When the Mg–Ca complex (Mg_Al–Ca_Al) in AlN (charge 0, spin 1, about Cs symmetry, nucleus: Ca with 4 N at 2.18 to 2.25 Å, part of the defect, 2.22 Å from the atom with the most spin) is calculated with PBEsol on HSE06 geometries (remark: the ground state is unsure), the ⁴³Ca nuclear quadrupole coupling constant is 3.29 MHz and the spin-up minus spin-down electron count in the atom's Voronoi cell is 0.090 electrons.